DFT results

| compound | symmetry | theory | result |
|---|---|---|---|
| Cs$_2$NaAu$_3$F$_{12}$ | No. 148 | r2SCAN | principal component of the electric field gradient at the cesium site 4.31 ×10²¹ V/m²; electric field gradient asymmetry η at the cesium nucleus 0.00; magnitude of the Cs quadrupole coupling constant 0.358 MHz; highest Cs NQR frequency 0.077 MHz; principal component of the electric field gradient at the sodium site -0.44 ×10²¹ V/m²; electric field gradient asymmetry η at the sodium nucleus 0.00 |
| La$_6$Rh$_4$Pd | No. 121 | r2SCAN | principal component of the electric field gradient at the rhodium site -7.26 ×10²¹ V/m²; electric field gradient asymmetry η at the rhodium nucleus 0.60; principal component of the electric field gradient at the palladium site -17.5 ×10²¹ V/m²; electric field gradient asymmetry η at the palladium nucleus 0.00; magnitude of the Pd quadrupole coupling constant 279 MHz; highest Pd NQR frequency 83.7 MHz |